Calculated properties

formula; space group; case; functional; remark; result
gas-phase ion-pair production with cation rearrangement (e⁻ + GeH(CF3) → Ge(CF3)⁺ + H⁻ + e⁻); -; -; PBE0-D3(BJ)//ωB97X-D3(BJ); not checked against measurements; thermochemical threshold energy at 0 K 9.63 eV
antiperovskite CTlY3; -; DFT-r2SCAN optimised crystal structure; r2SCAN + SOC; its Fermi surface is small, so slight doping could change this greatly; product ρλ of resistivity and mean free path (constant mean free path) 554 ×10⁻¹⁶ Ω m²
(111) face of TiN with a full O adlayer, one-third H-capped, occupying the positions of the missing next N layer; -; "N atom (in H5N2, which has no bond to the surface; bonded to 2 H and N; donating an H bond to O) of reacted N2H4 (turned into H5N2 (with H from the slab, with no bond to the surface)), surface concentration Γ = 1.08 nm⁻²"; r2SCAN on r2SCAN+rVV10 geometries; "an idealized termination; other products may be lower"; Bader charge of N (ground state) -0.79 e
unsaturated bond on a C atom bonded to three Si atoms, close to the interface of Al2O3 on 4H-SiC(0001); -; 1.0 Å into the 4H-SiC from interface 2, the C face, (000-1), of 4H-SiC against Al2O3, total charge +1, reaction: among the atoms of C-H + H in a bond of the channel, a step that breaks C-Si, C-H and Si-H and forms C-H, C-Si and O-Al; HISS; "one path at one site in one model; the same calculation in HSE06 missed its lab check"; "energy of the initial state relative to the neutral dangling bond alone, H2 in the gas and a hole at the valence edge of 4H-SiC -2.46 eV; energy of the final state relative to the neutral dangling bond alone, H2 in the gas and a hole at the valence edge of 4H-SiC -1.94 eV"
bare Cu(111); -; reaction RuO4 → RuO3* + O* (dissociative adsorption), 0.88 nm² cell; RPBE//r2SCAN+rVV10; "r2SCAN+rVV10 missed its lab check on barriers; a higher saddle may lie on the way; a structure isn't fully relaxed; the saddle covers only a later part of the step"; "activation barrier (from the adsorbed state) 0.75 eV; transition-state energy (relative to the separated reactants) -0.22 eV; reverse barrier 0.20 eV"
periodic (110) heterostructure of rutile-structured TiO2 and HfO2; -; 2/2 cation-plane stacking, stress-free, P-1 symmetry, parent rutile axes (a ≤ b); LDA; the same calculation in PBEsol on the r2SCAN+rVV10 structure missed its lab check; "optical permittivity along a 5.44; optical permittivity along b 5.40; optical permittivity along c 6.36"
a-Al2O3 with OH coverage of 7.2 nm⁻²; -; "C atom (bonded to 3 H and O; one of 4 alike) of intact adsorbed Hf(OMe)4, surface concentration Γ = 0.90 nm⁻²"; HSE06 ΔSCF on r2SCAN+rVV10 geometries; "its lab check passed, but had no case like this; one small patch, and a learned potential made the glass; the surface is metastable, as it has a lower form; partly dissociated, with a bond stretched by over 18%; a bond of the surface opens"; core-level C 1s binding energy (from the vacuum level of the adsorbate-free surface, calibrated to one measured line) 291.37 eV
amorphous Ga-Zn oxide (Ga:Zn = 1:5); -; "O vacancy (charge +1; the missing O was bonded to 4 Zn; nearest metals Zn at 1.8 Å, Zn at 1.9 Å, Zn at 2.0 Å, Zn at 2.4 Å and Zn at 3.1 Å)"; HSE06; "not checked against measurements; a learned potential made the glass"; energy relative to the mean of the two neighbouring charge states (positive if this form is never stable) 0.29 eV
monoclinic Al3N4Y; Cm; tantalum-for-yttrium substitution, ordered alloy; r2SCAN; this charge state isn't settled; "Bader charge of the Ta atom (defect charge +2) 2.48 e; Bader charge of the Ta atom (defect charge 0) 1.79 e"
BHOC(CF3)(CHC(CF3)(O))* → BOC(CF3)(CHC(CF3)(O))* + H* on Ir(211); -; -; harmonic transition-state theory on r2SCAN+rVV10//rev-vdW-DF2; the same calculation in rev-vdW-DF2 missed its lab check on barriers; "log10 of the forward rate constant in s⁻¹ (200 °C) 7.7; log10 of the forward rate constant in s⁻¹ (300 °C) 8.7; log10 of the forward rate constant in s⁻¹ (400 °C) 9.5; log10 of the backward rate constant in s⁻¹ (300 °C, per site at unit coverages) -3.4"
tetragonal BaNb4O6; P4/mmm; DFT-r2SCAN optimised crystal structure; r2SCAN + Boltzmann transport with a constant mean free path; "this method missed its lab check; the bands' parts of the mean Hall coefficient nearly cancel, so unequal scattering could change even its sign"; "apparent carrier density from the size of the mean Hall coefficient at 295 K 7.48 ×10²² cm⁻³; Hall mobility at 295 K per nm of mean free path 0.348 cm²/(V s)"
a-SiO2 with OH coverage of 4.1 nm⁻²; -; adsorbed product of the step OH* + EtSH → SEt* + H2O, surface concentration Γ = 0.69 nm⁻²; r2SCAN on r2SCAN+rVV10 geometries; "one small patch, and a learned potential made the glass; the surface is metastable, as it has a lower form; the product may have lower forms"; shift of the vacuum level by the adsorbate (relative to the adsorbate-free surface) -0.08 eV
bare monoclinic HfO2(-111); -; ordered monolayer of the sulfonic acid C18H38O3S (R-SO3H → RSO3* + H*, R = octadecyl, H* on a surface anion), 2.29 molecules per nm², 1 per cell; BEEF-vdW on rev-vdW-DF2 geometries; "this kind of calculation missed its lab check; such changes were mostly too negative"; change in work function on coating (the step in the vacuum level, with no band bending) -1.23 eV
an extra Ir atom in amorphous W2N; -; relaxed from the largest voids, mean over sites; r2SCAN; "not checked against measurements; a learned potential made the glass; the glass settled further at some sites"; solution energy (against bulk Ir) 0.21 eV
bond-breaking step that turns adsorbed AlH(CH3)Cl into adsorbed Al(CH3)Cl plus hydrogen adatom on Al/Co-terminated CoAl(110); -; -; rev-vdW-DF2; this method missed its lab check; "activation barrier from the adsorbed reactant 0.03 eV; energy of the transition state relative to the gas-phase reactant -2.70 eV"
Ta; Im-3m; Mg on Ta's site at the 1/2⟨111⟩ edge dislocation, Burgers vector 1/2⟨111⟩, line along ⟨112⟩, glide plane (110), one defect per 8.0 Å of line; RPBE on PBEsol geometries; the same calculation in r2SCAN missed its lab check; binding energy to the dislocation (positive if they attract) 0.34 eV
4H-CSi; -; complex formed by an oxygen-for-carbon substitution and a fluorine interstitial defect, 4H polytype, charge 0, spin 1/2, on the quasi-cubic site of C, about Cs symmetry, nucleus: Si with 4 C at 1.88 to 1.89 Å, 5.0 Å from the atom with the most spin, mean of 2 alike; PBEsol on HSE06 geometries; the isotropic part lacks core polarization; "isotropic ²⁹Si hyperfine coupling a -22.6 MHz; axial ²⁹Si hyperfine coupling b (A∥ = a + 2b) -0.61 MHz"
H-elimination step BHN(C(CH3)(NCH3))(CH3)(ad) → BN(C(CH3)(NCH3))(CH3)(ad) + H(ad) on Rh(111); -; -; harmonic transition-state theory on r2SCAN+rVV10//rev-vdW-DF2; "the same calculation in rev-vdW-DF2 missed its lab check on barriers; the slab's lower magnetic state isn't used"; "log10 of the forward rate constant in s⁻¹ (200 °C) 12.8; log10 of the forward rate constant in s⁻¹ (300 °C) 13.0; log10 of the forward rate constant in s⁻¹ (400 °C) 13.1; log10 of the backward rate constant in s⁻¹ (300 °C, per site at unit coverages) 7.9"
amorphous Si3N4 with 4.3 NH2 and 4.3 NH per nm²; -; "reaction [C5H7O2]* + HfCl4 → Cl* + [C5H7O2]HfCl3 at a full inhibitor layer of acetylacetone (enol) (bound by Hacac + NH2* → C5H7O2* + NH3; 3.4 per nm²), less one molecule per cell,, 1.16 nm² cell, gas at 10 Pa"; transition-state theory on ωB97M-V//r2SCAN+rVV10; "not checked against measurements; an unconfirmed saddle; its edge-sharing tetrahedra may be unusually reactive; one patch of a glass that a learned potential made; the slab has a lower form; with estimated vibrations"; log10 of the rate constant of the reaction from the adsorbed state in s⁻¹ (250 °C) -6.3
the gas-phase ion-pair formation e⁻ + toluene → C7H7⁺ (SMILES Cc1[c]cccc1) + H⁻ + e⁻; -; -; B2GP-PLYP-D3(BJ)//ωB97X-D3(BJ); not checked against measurements; thermochemical threshold energy at 0 K 12.15 eV
monoclinic HfO4Zr; P21; gallium-for-hafnium substitution, ordered alloy; DD-RSH-CAM; this charge state isn't settled; "distance from the Ga atom to its nearest neighbour, O (charge +1) 1.86 Å; displacement of the Ga atom from the lattice site (charge +1) 0.40 Å; distance from the Ga atom to its nearest neighbour, O (charge -1) 1.94 Å; displacement of the Ga atom from the lattice site (charge -1) 0.21 Å; distance from the Ga atom to its nearest neighbour, O (charge -3) 2.13 Å; displacement of the Ga atom from the lattice site (charge -3) 0.17 Å"
CaF2; Fm-3m; vacancy of Ca, in its lowest form at each charge; HSEsol; not checked against measurements; "transition level above valence band (-1/-2) 1.83 eV; pressure coefficient of the transition level's height above the valence band (-1/-2) 44 meV/GPa; pressure coefficient of the transition level's depth below the conduction band (-1/-2) 25 meV/GPa"
otherwise uncovered (10-10) surface of Al0.25Ga0.75N; -; "reaction Mg(C5H5)2(g) + NH2* → NH(MgC5H5)* + C5H6(g) (exchange with a surface group; the two bonds swap partners) at a surface Ga atom, H adsorbed on a neighbouring N atom, 1.29 nm² slab cell"; r2SCAN+rVV10; one random arrangement of the alloy; zero-point correction to the reaction energy (from the separated reactants to the separated products) -0.03 eV
β-Ga2O3; C2/m; arsenic-for-oxygen substitution, As off-center from the threefold O site adjoining two tetrahedrally coordinated Ga, charge state -1, at 1×10²⁰ defects cm⁻³, direction-averaged, excluding scattering by free carriers; HSE06 (partly with r2SCAN force constants) + T-matrix and Boltzmann transport; "the same calculation in r2SCAN missed its lab check on dopants that give free carriers; the defect's scattering is probably a little low"; "lattice thermal conductivity at 300 K (free paths limited by boundaries to 20 nm) 4.59 W/(m K); lattice thermal conductivity at 300 K (free paths limited by boundaries to 100 nm) 6.81 W/(m K); lattice thermal conductivity at 300 K (free paths limited by boundaries to 1000 nm) 10.0 W/(m K)"
Si(100)-(2×1) with 0.5 ML NH2 and 0.5 ML H (one of each on every dimer, NH2 all on one side of the row); -; "band of the wag of NH2 bonded to Si (mixed with the Si-N stretch of NH2 bonded to Si; 4 modes per cell) at the reacting site before the step N-H* + HfCl4 → N-HfCl3* + HCl, in-plane cell area of 1.2 nm²"; r2SCAN+rVV10; -; "harmonic wavenumber of the band's lowest mode 524 cm-1; harmonic wavenumber of the band's highest mode 546 cm-1"
pseudomorphic AlAs/GaAs(001); -; mean line of the regular As atoms inside the AlAs in a stack; PBEsol ΔSCF on HSE06 geometries; "one small model of the interface; includes this model's interface dipole"; core-level As 3d binding-energy shift (relative to the mean line inside the GaAs) -0.09 eV
TiAl3; I4/mmm; Zn migration by the vacancy mechanism, on Al's site, paired with a vacancy of Al; PBEsol on r2SCAN geometries; "not checked against measurements; the host rearranges differently round the pair and the lone vacancy"; solute-vacancy binding energy (positive if they attract) 0.18 eV
gas-phase reaction ZrCl3(OEt) → ZrHCl3 + MeCHO; -; -; transition-state theory on ωB97M(2)//PBE0-D3(BJ); "not checked against measurements; the saddle lies below the separated products"; "log10 of the high-pressure rate constant in s⁻¹ (200 °C) -11.8; log10 of the high-pressure rate constant in s⁻¹ (300 °C) -6.6; log10 of the high-pressure rate constant in s⁻¹ (400 °C) -3.6"
single-atom H adsorbate on the mixed Co+Si termination of CoSi2(110); -; -; optB88-vdW//rev-vdW-DF2; the same calculation in rev-vdW-DF2 missed its lab check; formation energy (against H2(g)) -0.23 eV
CoO (100) surface, no adsorbates; -; reaction Co* + BBr3(g) → [1 B in Co's place, with 1 Br adsorbed]* + CoBr2(g) at a top Co atom (originally bonded to 5 O), surface area of 1.42 nm² per cell; RPBE//r2SCAN+rVV10; not checked against measurements; reaction energy of the conversion -2.17 eV
cubic AlAs; F-43m; 1/2[1-10](111) slip, on the shuffle plane, 3% out-of-plane compression, constant-stress work term included; LDA on r2SCAN geometries; not checked against measurements; unstable stacking fault energy (also relaxed sideways) 876 mJ/m²
Sn–O bond-breaking reaction of HF with the Sn(CH3)(OH)2-OSn(OH)2CH3 cluster (Sn-oxo photoresist model) in water; -; pathway with the entering group first bound to the metal, at 1 M etchant with 3 more explicit waters; ωB97M-V/SMD//B3LYP-D4; "this method missed its lab check; the metal has fewer neighbors than in many solids, so may react far more easily than its film; the metal may hold too few waters; ωB97M-V's barriers on metals are below measured ones; forms with a further bridge, which can be much lower, were left out"; "gas-phase electronic part of the Gibbs energy barrier at 25 °C 74.1 kJ/mol; continuum solvation part of the Gibbs energy barrier at 25 °C -27.9 kJ/mol; zero-point part of the Gibbs energy barrier at 25 °C -5.2 kJ/mol; thermal enthalpy part of the Gibbs energy barrier at 25 °C -6.2 kJ/mol; entropic (-TΔS) part of the Gibbs energy barrier at 25 °C 12.2 kJ/mol"